DFT results

| Formula | Space group | Method | Remark | Alloy formation enthalpy from the C2/m parent compounds Lu2Si2O7 and Y2Si2O7 [meV/atom] |
|---|---|---|---|---|
| YLuSi2O7 | C2 | r²SCAN | doubtful: it includes the strain energy of another functional's geometry | -0.571 |